Simulation summary

* BiSnAuNi [P3m1]: MACE-MPA-0 (machine-learned potential) VRH shear modulus G 28.32 GPa, modulus of elasticity (Hill average) 76.26 GPa, elastic stiffness coefficient c11 119.6 GPa, elastic stiffness coefficient c12 69.67 GPa, elastic stiffness coefficient c13 59.12 GPa, elastic stiffness coefficient c33 130.3 GPa
* Mn8Co3NiAl4 [P-43m]: PET-OMat-S (machine-learned potential) VRH shear modulus G 93.69 GPa, modulus of elasticity (Hill average) 225.8 GPa, Γ-point frequency of the computational cell's topmost phonon branch 374.0 cm⁻¹, Hill-averaged Poisson ratio 0.205, longitudinal acoustic velocity (polycrystalline average) 6.035 km/s, transverse wave speed cT in a polycrystalline solid 3.677 km/s